NaZnCl3 (C2/c) by r2SCAN+SOC => valence-band spin splitting Δv 0.00 meV, spin-splitting parameter α of the valence band 0.00 eV Å, spin-splitting energy ΔE (CB) 0.00 meV, conduction-band spin-splitting coefficient α 0.00 eV Å
Li4AgCl5 (P3m1) by r2SCAN+SOC => valence-band spin splitting Δv 5 meV, spin-splitting parameter α of the valence band 0.10 eV Å, spin-splitting energy ΔE (CB) 0.00 meV
Li2B10H10 (P6422) by r2SCAN+SOC => valence-band spin splitting Δv 0.00 meV, spin-splitting energy ΔE (CB) 0.00 meV
SrAu2S4 (I41/a) by r2SCAN+SOC => valence-band spin splitting Δv 0.00 meV, spin-splitting parameter α of the valence band 0.00 eV Å, spin-splitting energy ΔE (CB) 0.00 meV, conduction-band spin-splitting coefficient α 0.00 eV Å
NH4Au(SCN)2 (C2/c) by r2SCAN+SOC => valence-band spin splitting Δv 0.00 meV, spin-splitting parameter α of the valence band 0.00 eV Å, spin-splitting energy ΔE (CB) 0.00 meV, conduction-band spin-splitting coefficient α 0.00 eV Å
BaBi6O4(AsO4)4 (P-1) by r2SCAN+SOC => valence-band spin splitting Δv 0.00 meV, spin-splitting parameter α of the valence band 0.00 eV Å, spin-splitting energy ΔE (CB) 0.00 meV, conduction-band spin-splitting coefficient α 0.00 eV Å
KBiHg2F8 (Pmmm) by r2SCAN+SOC => valence-band spin splitting Δv 0.00 meV, spin-splitting parameter α of the valence band 0.00 eV Å, spin-splitting energy ΔE (CB) 0.00 meV, conduction-band spin-splitting coefficient α 0.00 eV Å
InGaS2 (C2/c) by r2SCAN+SOC => valence-band spin splitting Δv 0.00 meV, spin-splitting parameter α of the valence band 0.00 eV Å, spin-splitting energy ΔE (CB) 0.00 meV, conduction-band spin-splitting coefficient α 0.00 eV Å
LiSO3Cl (C2/m) by r2SCAN+SOC => valence-band spin splitting Δv 0.00 meV, spin-splitting parameter α of the valence band 0.00 eV Å, spin-splitting energy ΔE (CB) 0.00 meV, conduction-band spin-splitting coefficient α 0.00 eV Å
CsTlW2O8 (P-3m1) by r2SCAN+SOC => valence-band spin splitting Δv 0.00 meV, spin-splitting parameter α of the valence band 0.00 eV Å, spin-splitting energy ΔE (CB) 0.00 meV, conduction-band spin-splitting coefficient α 0.00 eV Å
AgAsS2 (C2/c) by r2SCAN+SOC => valence-band spin splitting Δv 0.00 meV, spin-splitting parameter α of the valence band 0.00 eV Å, spin-splitting energy ΔE (CB) 0.00 meV, conduction-band spin-splitting coefficient α 0.00 eV Å
Ba6Sc2Al4O15 (P2/c) by r2SCAN+SOC => valence-band spin splitting Δv 0.00 meV, spin-splitting parameter α of the valence band 0.00 eV Å, spin-splitting energy ΔE (CB) 0.00 meV, conduction-band spin-splitting coefficient α 0.00 eV Å